{"formula": "orthorhombic InGa2Al2P5", "sg": "Imm2", "case": "(100)-oriented surface, 3.9 Å film", "xc": "PBEsol", "electron affinity [eV]": 3.76}
{"formula": "cassiterite (SnO2)", "case": "(110)-oriented surface, 6.7 Å film", "xc": "LDA", "electron affinity [eV]": 6.86, "experimental value": "SnO2 (P42/mnm): electron affinity = 4.8 eV"}
{"formula": "CdZnS2", "case": "(11-20) slab, about 8 Å thick (on the ordered crystal's own axes), with Te for the outermost S", "xc": "SCAN", "electron affinity [eV]": 3.48}
{"formula": "monoclinic Cu2GeS3", "sg": "Cc", "case": "(010)-oriented surface, 17.0 Å film", "xc": "LDA", "electron affinity [eV]": 5.01}